Simulation summary

With r2SCAN+rVV10, we obtain for the band of the bend of SiH bonded to two Ge and Si (2 modes per cell) at the reacting site after the step SiH2Cl2(g) → SiHCl2* + H* (at the two atoms of one dimer (bare Si and bare Si)) on clean Si0.25Ge0.75(001)-2×1 (2.5 nm² cell) (remark: the product may have lower forms) an intensity-weighted average harmonic wavenumber of 610 cm^-1 and a harmonic wavenumber after deuteration (H → D) of 458 cm^-1.
Calculations on a neutral Ti atom interacting with a neutral Xe atom in vacuum (lowest state found, impact parameter b = 0, vs. Ecm) with scalar-relativistic LDA (remark: not checked against measurements) yield a distance of closest approach at 1000 eV of 0.613 angstrom and a distance of closest approach at 3000 eV of 0.4294 angstrom.